Computed values

At the r2SCAN level, monoclinic Sr2AuPb2(20-1) surface in C2/m shows a surface formation energy of 0.45 J m⁻².
At the r2SCAN level, the (102) surface of GdCoGa5 in P4/mmm shows a surface formation energy of 1.25 J m⁻².